First-principles data

Compound, System, Functional, Remark, Result
OH-terminated m-HfO2(001) (7.6 bridging OH nm⁻²), "N atom (in C8H25N4Sn; bonded to 2 C and Sn, and to Hf of the surface) of reacted Sn(NMe2)4 (turned into C8H25N4Sn (with H from the slab, on Hf and O)), surface concentration Γ = 0.95 nm⁻²", r2SCAN+rVV10, other products may be lower, min. N-C bond distance 1.47 Å; longest N–C bond length 1.48 Å; bonded N–Sn distance 2.14 Å; N–Hf(surf) bond length 2.44 Å; vertical distance above the highest heavy atom of the adsorbate-free surface 1.2 Å
bare C54-TiSi2(001), "N atom (in C6H18HfN3; bonded to 2 C and Hf, and to Ti of the surface; one of 2 alike) of reacted HfCp(NMe2)3 (split into C6H18HfN3 (on Si and Ti) and C5H5 (on Ti)), coverage 0.64 per nm²", r2SCAN+rVV10, "the thin slab distorts; the surface is metastable, as it has a lower form; other products may be lower", min. N-C bond distance 1.47 Å; longest N–C bond length 1.48 Å; bonded N–Hf distance 2.22 Å; N–Ti(surf) bond length 2.21 Å; vertical distance above the highest heavy atom of the adsorbate-free surface 2.3 Å
OH-terminated m-ZrO2(001) (7.5 bridging OH nm⁻²), "N atom (in C8H24N4Ta; bonded to 2 C and Ta; one of 2 alike) of the adsorbed product of the step O-H* + Ta(NMe2)5 → O-Ta(NMe2)4* + HNMe2, surface concentration Γ = 0.93 nm⁻²", r2SCAN+rVV10, the product may have lower forms, min. N-C bond distance 1.45 Å; longest N–C bond length 1.46 Å; bonded N–Ta distance 2.03 Å; vertical distance above the highest heavy atom of the adsorbate-free surface 3.2 Å